{"compound": "(1 0 0)-oriented Cr3GeN surface", "space_group": "P-42_1m, #113", "system": "slab thickness = 7.9 Å", "method": "PET-MAD-S 1.6 (machine-learned potential)", "surface energy per unit area [J/m2]": 2.4}
{"compound": "(11-20)-oriented SrGaAl surface", "space_group": "P-6m2, #187", "system": "slab thickness = 6.6 Å", "method": "PET-MAD-S 1.6 (machine-learned potential)", "surface energy per unit area [J/m2]": 1.1}
{"compound": "chalcopyrite AgGaSe2", "space_group": "I-42d", "system": "(110) surface, 6.3 Å film", "method": "r²SCAN", "remark": "doubtful: it includes the strain energy of another functional's geometry", "surface energy per unit area [J/m2]": 0.3}
{"compound": "LaPt2GeSi", "space_group": "Pmm2", "system": "(010) surface, 6.5 Å film", "method": "PBEsol", "surface energy per unit area [J/m2]": 1.3}
{"compound": "(11-20)-oriented ordered W0.5Mo0.5N surface", "space_group": "P3m1, #156", "system": "slab thickness = 7.3 Å", "method": "MACE-MPA-0 (machine-learned potential)", "surface energy per unit area [J/m2]": 1.4}
{"compound": "(11-20)-oriented PdAu surface", "space_group": "R-3m, #166", "system": "slab thickness = 5.6 Å", "method": "LDA", "surface energy per unit area [J/m2]": 1.9}
{"compound": "(11-20)-oriented ordered GaP0.4As0.6 surface", "space_group": "R3m, #160", "system": "slab thickness = 5.9 Å", "method": "SevenNet-0+D3(BJ) (machine-learned potential)", "surface energy per unit area [J/m2]": 0.9}
{"compound": "(0 1 0)-oriented BaSbCl surface", "space_group": "Cc, #9", "system": "slab thickness = 5.3 Å", "method": "PBEsol+D3(BJ)", "remark": "doubtful: it includes the strain energy of another functional's geometry", "surface energy per unit area [J/m2]": 0.1}